With r2SCAN meta-GGA, we obtain for a (100)-oriented rock-salt TiO surface a work function φ of 1.9 eV. Experimentally, TiO (phase not stated) has a work function of 4.7 eV (photoemission spectroscopy). Calculations on a (010)-oriented Ga$_3$BN$_4$ surface in Cm, monoclinic with band alignment in G0W0 (on r²SCAN's bands) (remark: the crystal distorts in a learned potential) yield an ionization energy (G0W0) of 6.56 eV and a depth of the G0W0 conduction band minimum below the vacuum level at the most stable surface of 2.57 eV. Calculations on pseudobrookite-type Ti$_3$O$_5$ with r2SCAN meta-GGA yield a total magnetic moment per atom of 0.2 μB/atom. Calculations on the (10-11) surface of K3Mn2O8 in R-3m with r2SCAN meta-GGA yield a work function φ of 3.9 eV. With r²SCAN+rVV10, we obtain for a (311)-oriented Ti$_4$Hg$_2$N surface in Fd$\bar{3}$m, cubic an E$_{surf}$ of 1.7 J/m². With r2SCAN meta-GGA, we obtain for the (101) surface of La27Ir17Ga in P1 an E$_{surf}$ of 0.8 J/m². With r2SCAN meta-GGA, we obtain for MgIn$_2$Te$_4$ in I$\bar{4}$, tetragonal a r2SCAN-calculated ε$_{inf}$ of 7.54. With r²SCAN+rVV10, we obtain for Ba7B4S13 in C2/c a computed energy gap of 2.7 eV. With r²SCAN+rVV10, we obtain for Gd$_2$HgO$_4$ in C2/m, monoclinic a density of 8.99 g/cm^3, a ΔE vs. competing phases of -42 meV per atom and a cohesion energy of 5.82 eV per atom. Calculations on the (201) surface of UCoAs2 in P4/nmm with r2SCAN meta-GGA yield an E$_{surf}$ of 1.3 J/m². Calculations on Ba$_3$Al$_2$Ge$_3$ in Pnma, orthorhombic with r2SCAN meta-GGA yield a density of 4.80 g/cm^3, a ΔE vs. competing phases of 76 meV per atom, a cohesion energy of 3.65 eV per atom and an electronic DOS g(E$_F$) of 0.15 per eV per atom. With the study of adsorption in HSE06+D4 (starting from r²SCAN's structures), we obtain for a (010)-oriented Cu$_2$ZnSnTe$_3$Se surface in Cm, monoclinic a ΔE$_{ads}$ of O (HSE06-D4) of 1.68 eV, a ΔE$_{ads}$ of S (HSE06-D4) of 0.23 eV and an oxygen adsorption energy minus sulfur adsorption energy using HSE06 with the D4 dispersion correction of 1.444 eV. Calculations on Fe$_4$Ir$_3$ in C2/m, monoclinic with r2SCAN meta-GGA yield a density of 14.35 g/cm^3, a ΔE vs. competing phases of 118 meV per atom, a cohesion energy of 5.79 eV per atom and an electronic DOS g(E$_F$) of 0.77 per eV per atom. With RPBE, we obtain for Cu$_{11}$In$_9$ in P2/m, monoclinic (remark: −1.14 eV and −0.75 eV on other faces) a RPBE adsorption energy of HCOO of -0.70 eV. With r2SCAN meta-GGA, we obtain for a (114)-oriented MgPd$_6$In surface in I4mm, tetragonal (remark: on the first side of (114), next to Pd) a kinetic barrier to dissociation of surface-bound H$_2$S with the r2SCAN meta-GGA of 0.04 eV and an E$_{TS}$ for H$_2$S dissociation in r2SCAN of -0.667 eV. With r²SCAN+U, with HSE06's ε∞, we obtain for Ni2GeO4 in Fd-3m a frequency of the highest optical mode at the Γ point (LO–TO splitting included) of 768 1/cm.